Cu substituting for W in amorphous Ru$_{46}$W$_{28}$N$_{26}$, unweighted average over sites / RPBE on r²SCAN geometries (remark: not checked against measurements; a learned potential made the glass; some hops end in hardly any well; only 2 sites gave a value; sites were chosen for an easy hop of the host's atom) / migration energy for exchange with a neighbouring W vacancy 0.61 eV / excess activation energy of vacancy-mediated hopping over W's own (hop barrier difference less vacancy binding) -0.52 eV
Si on W's site in amorphous W2N, mean over sites / RPBE on r²SCAN geometries (remark: not checked against measurements; a learned potential made the glass; some hops end in hardly any well; sites were chosen for an easy hop of the host's atom) / migration energy for exchange with a neighbouring W vacancy 1.24 eV
B substituting for W in amorphous WN, unweighted average over sites / RPBE on r²SCAN geometries (remark: not checked against measurements; a learned potential made the glass; only 2 sites gave a value; sites were chosen for an easy hop of the host's atom) / migration energy for exchange with a neighbouring W vacancy 0.99 eV
Zn on W's site in amorphous WN, mean over sites / RPBE on r²SCAN geometries (remark: not checked against measurements; a learned potential made the glass; only 1 site gave a value; sites were chosen for an easy hop of the host's atom) / migration energy for exchange with a neighbouring W vacancy 0.10 eV
Ag substituting for W in amorphous W$_{2}$N, unweighted average over sites / PBEsol on r²SCAN geometries (remark: not checked against measurements; a learned potential made the glass; some hops end in hardly any well; only 2 sites gave a value; sites were chosen for an easy hop of the host's atom) / migration energy for exchange with a neighbouring W vacancy 0.57 eV / excess activation energy of vacancy-mediated hopping over W's own (hop barrier difference less vacancy binding) -0.75 eV
Ru substituting for W in amorphous WN, unweighted average over sites / r²SCAN (remark: not checked against measurements; a learned potential made the glass; sites were chosen for an easy hop of the host's atom) / migration energy for exchange with a neighbouring W vacancy 0.72 eV
Ir substituting for W in amorphous W$_{50}$Si$_{20}$N$_{30}$, unweighted average over sites / PBEsol on r²SCAN geometries (remark: not checked against measurements; a learned potential made the glass; the glass settled further at some sites; other atoms move most in some hops; sites were chosen for an easy hop of the host's atom) / migration energy for exchange with a neighbouring W vacancy 0.75 eV / excess activation energy of vacancy-mediated hopping over W's own (hop barrier difference less vacancy binding) -0.98 eV
Mo substituting for W in amorphous W$_{4}$N, unweighted average over sites / r²SCAN (remark: not checked against measurements; a learned potential made the glass; sites were chosen for an easy hop of the host's atom) / migration energy for exchange with a neighbouring W vacancy 0.64 eV